DFT results

InGaAl2O6 (Cm), -2% uniaxial strain along [100] by DFT (PBEsol) => distance from In to its farthest first-shell neighbor 2.187 angstrom, average Poisson strain 0.557 %
ordered In₀.₇₅Al₀.₂₅N (Pm), under uniaxial strain of -1% in the [100] direction by DFT (r2SCAN) => distance from In to its farthest first-shell neighbor 2.226 angstrom, average Poisson strain 0.263 %
Sc6AlInN8 (P2/m), -0.5% uniaxial strain along [010] by DFT (PBE) => distance from In to its farthest first-shell neighbor 2.287 angstrom, average Poisson strain 0.103 %
thortveitite-type In₂Ge₂O₇, 5 GPa by DFT (PBE) => distance from In to its farthest first-shell neighbor 2.225 angstrom, dilatation ΔV/V -3.630 %
InAlPSb (Pmm2), -1.5% (010) biaxial strain by DFT (r2SCAN) => distance from In to its farthest first-shell neighbor 2.749 angstrom, strain perpendicular to the (010) plane 1.026 %
TlInAsBr (Fmmm), +3% (001) biaxial strain by DFT (PBE) => distance from In to its farthest first-shell neighbor 3.101 angstrom, strain perpendicular to the (001) plane -2.371 %
InSn₅ (F222), +2% (001) biaxial strain by DFT (PBE) => distance from In to its farthest first-shell neighbor 3.292 angstrom, strain perpendicular to the (001) plane -1.645 %
Y₂In₂AlN₅ (Imm2), 3 GPa by DFT (PBE) => distance from In to its farthest first-shell neighbor 2.432 angstrom, dilatation ΔV/V -1.739 %
monoclinic InSe (C2/m), +2.25% (010) biaxial strain by PBE+D3(BJ) => distance from In to its farthest first-shell neighbor 2.851 angstrom, strain perpendicular to the (010) plane -1.359 %
In₃SbS₂Se₄ (Cm), under uniaxial strain of +1.5% in the [100] direction by PBE+D3(BJ) => distance from In to its farthest first-shell neighbor 3.071 angstrom, average Poisson strain -0.378 %
ordered Sc₀.₈In₀.₂N (C2/m), under uniaxial strain of -0.5% in the [010] direction by DFT (PBEsol) => distance from In to its farthest first-shell neighbor 2.317 angstrom, average Poisson strain 0.104 %
InAlAsSb (Pmm2), under uniaxial strain of +1.2% in the [001] direction by DFT (PBEsol) => distance from In to its farthest first-shell neighbor 2.779 angstrom, average Poisson strain -0.403 %
ordered In₀.₈Ga₀.₂Sb (Cm), -1.2% (001) biaxial strain by DFT (PBE) => distance from In to its farthest first-shell neighbor 2.869 angstrom, strain perpendicular to the (001) plane 1.016 %
ScCdInO4 (Imma) by DFT (PBE) => distance from In to its farthest first-shell neighbor 2.232 angstrom
In₂GaAlSb₄ (Pmm2), +1% (001) biaxial strain by DFT (PBEsol) => distance from In to its farthest first-shell neighbor 2.812 angstrom, strain perpendicular to the (001) plane -0.999 %
Pt₁₀In₂CS (Pmmm), 3 GPa by DFT (PBE) => distance from In to its farthest first-shell neighbor 2.957 angstrom, dilatation ΔV/V -1.504 %
ordered In₀.₅Ga₀.₅Te (I222) by DFT (PBE) => distance from In to its farthest first-shell neighbor 3.583 angstrom
ZnInGaTe₄ (C2), -3% (001) biaxial strain by DFT (r2SCAN) => distance from In to its farthest first-shell neighbor 2.794 angstrom, strain perpendicular to the (001) plane 1.574 %
ScAlIn₂N₄ (P2/m), +1% (001) biaxial strain by DFT (PBE) => distance from In to its farthest first-shell neighbor 2.398 angstrom, strain perpendicular to the (001) plane -0.523 %
In₈TeSSe₆ (Cm), +0.8% (100) biaxial strain by r²SCAN+D3(BJ) => distance from In to its farthest first-shell neighbor 2.807 angstrom
MnInAl (Fmmm) by DFT (PBEsol) => distance from In to its farthest first-shell neighbor 3.116 angstrom
InBNSb (Cm), at 1.5 GPa by PBE+D3(BJ) => distance from In to its farthest first-shell neighbor 2.366 angstrom, dilatation ΔV/V -4.282 %
In₆P₅As (C222), -1.2% (001) biaxial strain by DFT (r2SCAN) => distance from In to its farthest first-shell neighbor 2.613 angstrom, strain perpendicular to the (001) plane 1.294 %
InCuO (C2/c), at 8 GPa by DFT (r2SCAN) => distance from In to its farthest first-shell neighbor 2.369 angstrom, dilatation ΔV/V -13.38 %